Calculated properties

With HSE06//r²SCAN+rVV10, we obtain for Ge(100)-(2×1) surface with every dimer terminated by one H per atom, loaded with 2.3 HCl/nm² (1.28 nm² surface cell) (remark: a rebuilt layer, which a real surface needn't reach; r2SCAN+rVV10 missed its lab check on level shifts) a highest occupied level of the slab's upper half (relative to vacuum) of -5.73 eV and a lowest unoccupied level of the slab's upper half (relative to vacuum) of -3.80 eV.
With r²SCAN+rVV10, we obtain for bare 2×2-reconstructed Si(111) containing adatoms and rest atoms, following fluorine adsorption to 5.2 × 10¹⁴ cm⁻² (1.53 nm² surface cell) (remark: a rebuilt layer, which a real surface needn't reach; this method missed its lab check on level shifts) a highest occupied level of the slab's upper half (relative to vacuum) of -5.97 eV and a lowest unoccupied level of the slab's upper half (relative to vacuum) of -4.87 eV.